Simulation summary

the gas-phase ligand exchange CrO2Cl2 + AlH3 → CrH(O)2Cl + AlH2Cl by transition-state theory with Eckart tunneling on ωB97M-V//ωB97X-D3(BJ) (remark: not checked against measurements; overstated, as the saddle lies below the reactants; the pair may be trapped as a complex) -> log₁₀ of the second-order rate constant (cm³ molecule⁻¹ s⁻¹) in the infinite-pressure limit at 100 °C -11.4, log₁₀ of the second-order rate constant (cm³ molecule⁻¹ s⁻¹) in the infinite-pressure limit at 200 °C -11.7, log₁₀ of the second-order rate constant (cm³ molecule⁻¹ s⁻¹) in the infinite-pressure limit at 300 °C -11.9, log₁₀ of the second-order rate constant (cm³ molecule⁻¹ s⁻¹) in the infinite-pressure limit at 400 °C -12.0